Simulation summary

Compound & System & Method & Remark & Base-10 logarithm of the reaction rate in s⁻¹ per unoccupied site, starting from the gaseous reactant at 1 Torr and 25 °C & Base-10 logarithm of the reaction rate in s⁻¹ per unoccupied site, starting from the gaseous reactant at 1 Torr and 250 °C & Base-10 logarithm of the reaction rate in s⁻¹ per unoccupied site, starting from the gaseous reactant at 1 Torr and 600 °C & Base-10 logarithm of the first-order rate constant in s⁻¹ for reaction of the adsorbed reactant at 25 °C & Base-10 logarithm of the first-order rate constant in s⁻¹ for reaction of the adsorbed reactant at 250 °C \\
\hline
(110)-oriented silicon in which every top surface atom carries one H atom & etch step (*Si)(*SiH)SiCl2 + HCl(g) → (*SiH)SiCl3 + *SiH (HCl breaking the Si-Si back bond; once the site has reacted with 1 HCl), 1.25 nm² surface cell & transition-state theory on HSE06-D3(BJ)//r2SCAN+rVV10 with a CCSD(T) cluster correction & r2SCAN+rVV10 missed its lab check on barriers & -27.7 & -14.6 & -7.5 & -22.0 & -7.5 \\